Simulation summary

CoAsTe (P213), (001) surface, 11.8 Å film | HSE | calculated band gap: 0.85 eV
ZnCdSnGeAs$_4$ (P1, no. 1) | HSE | calculated band gap: 0.62 eV
CsCl-type RhIn | HSE | calculated band gap: 0.00 eV
HfAgZn (100) surface (I4mm, no. 107), film 7.6 angstroms in thickness | HSE | calculated band gap: 0.00 eV
K$_2$CdSbH (010) surface (P2$_1$/m, no. 11), film 4.8 angstroms in thickness | HSEsol | calculated band gap: 2.06 eV
Ta$_4$Nb$_3$WIr$_2$ (Amm2, no. 38) | r²SCAN | calculated band gap: 0.00 eV
Ni2AuZn (I-4m2), (100) surface, 5.6 Å film | MGGAC | calculated band gap: 0.00 eV
Cu$_2$HfP$_2$ (0001) surface (P$\bar{3}$m1, no. 164), film 12.1 angstroms in thickness | HSE | calculated band gap: 0.00 eV
CrIrNi (010) surface (P2$_1$/m, no. 11), film 8.3 angstroms in thickness | HSE | calculated band gap: 0.00 eV
Zn$_2$CdHgTeSe$_3$ (Cm, no. 8) | PBEsol+D3 | calculated band gap: 0.36 eV
GaAl$_2$As$_3$ (10$\bar{1}$0) surface (P6$_3$mc, no. 186), film 3.5 angstroms in thickness | HSE | calculated band gap: 2.92 eV
Ir$_2$Cu$_3$ (10$\bar{1}$1) surface (R$\bar{3}$m, no. 166), film 9.2 angstroms in thickness | HISS | calculated band gap: 0.00 eV